At the RPBE level, Ti substituting for Si at the (101) twin boundary in C54 TiSi2 (one antisite atom per 0.80 nm², with a the shortest axis and c the longest) (remark: not checked against measurements) shows a segregation energy at the most stable site, relative to a substitutional site in bulk TiSi2 (negative = favorable segregation) of -0.60 eV.